Calculated properties

1. clean Ru(0001) vs. amorphous SiO₂ with 4.1 OH/nm², initial uptake of tricarbonyl(1,3-cyclohexadiene)ruthenium after the inhibitor bis(dimethylamino)dimethylsilane (100 Pa; a layer with a one-molecule gap in each cell wherever it stays), p_precursor = 10 Pa: transition-state theory on r2SCAN+rVV10 (no better than guessing on published processes) (remark: this method missed its lab check on sticking probabilities; first steps on ideal surfaces, not a film's selectivity; one patch of a glass that a learned potential made; the limits are for a further step that takes 1 s or no time; the slab has a lower form; this approach missed its lab check on selectivity; uptake on Ru(0001) may be too high; uptake on SiO2 may be too high) lower bound on log10(r_uptake on Ru(0001) / r_uptake on SiO₂) at 150 °C 13.5, lower bound on log10(r_uptake on Ru(0001) / r_uptake on SiO₂) at 250 °C 12.0, lower bound on log10(r_uptake on Ru(0001) / r_uptake on SiO₂) at 350 °C 11.0, upper limit of log10 of the uptake rate on Ru(0001) over that on SiO₂ at 150 °C 16.2, upper limit of log10 of the uptake rate on Ru(0001) over that on SiO₂ at 250 °C 13.9, upper limit of log10 of the uptake rate on Ru(0001) over that on SiO₂ at 350 °C 12.2
2. gas-phase insertion pathway from MoO₂Br₂ + SiH₂ to MoO₂(SiH₂Br)Br: PBE0-D3(BJ)//ωB97X-D3(BJ) (remark: the same calculation in ωB97M-V missed its lab check on transition metals' reaction enthalpies; a species has a lower, rearranged form) ΔH_rxn at 298 K -213.2 kJ/mol
3. CH₃CHNH* → CH₃CNH* + H* on Rh(111): r2SCAN+rVV10//rev-vdW-DF2 (remark: the same calculation in rev-vdW-DF2 missed its lab check; the slab's lower magnetic state isn't used) activation energy (Ea) relative to the adsorbed reactant state 0.32 eV, transition-state energy relative to the gas-phase reactant -1.56 eV
4. free-standing ZrO₂ slab (parent phase: non-polar orthorhombic Pbcn, orientation: (100), cation layers: 6), indexed with a = 5.0 Å, b = 5.6 Å, c = 5.2 Å, clean slab biaxially strained by -1.5%: r2SCAN+rVV10 (remark: not checked against measurements) σ11 for bulk material strained to match the film (axis 1 along the 5.11 Å in-plane cell edge, tension positive) -1.30 GPa, bulk stress σyy at the same strain (y in-plane and perpendicular to the 5.11 Å cell edge, tension positive) 2.85 GPa, magnitude of the in-plane shear stress along the 5.11 Å cell edge in the bulk crystal at the same strain 0.00 GPa